r2SCAN ΔSCF on r2SCAN+rVV10 geometries predicts that a surface Al atom (bonded to 4 O, and to O of the adsorbate; 0.7 Å below the adsorbate-free surface's top heavy atom) beside intact adsorbed acetic acid on hydroxylated (1-102) surface of α-Al2O3 with OH coverages of 4.1 nm⁻² (terminal) and 4.1 nm⁻² (bridging) (adsorption density 0.82 nm⁻²) (remark: a bond of the surface opens) has a core-level Al 2p3/2 binding-energy shift (relative to the substrate's own line) of 0.76 eV, an initial-state part of the Al 2p3/2 shift (relative to the substrate's own line) of 0.39 eV and a final-state (screening) part of the Al 2p3/2 shift (relative to the substrate's own line) of 0.37 eV.